Simulation summary

| Crystal | System | Functional | Remark | non-dissociative adsorption energy (negative if bound) [eV] |
|---|---|---|---|---|
| clean (111) surface of copper | bis(ethylcyclopentadienyl)ruthenium adsorbed on a full inhibitor layer of 2,2,6,6-tetramethyl-3,5-heptanedione (enol) (bound by Hthd → C11H19O2* + ½ H2; 1.3 per nm²), less one molecule per cell,, cell footprint 1.48 nm² | r²SCAN+rVV10 | not checked against measurements; the inhibitors move aside, over an unknown barrier | -1.18 |
| a-SiO2 (4.1 OH/nm²) | MoOCl4 adsorbed on a full inhibitor layer of bis(dimethylamino)dimethylsilane (bound by SiMe2(NMe2)2 + H* → SiC4H12N* + C2H7N; 2.1 per nm²), less one molecule per cell,, cell footprint 1.45 nm² | optB88-vdW//r²SCAN+rVV10 | not checked against measurements; one patch of a glass that a learned potential made; the adsorbed precursor is ionized, so this holds only at about one per cell; the reference layer relaxed to a lower form; the slab has a lower form | -0.98 |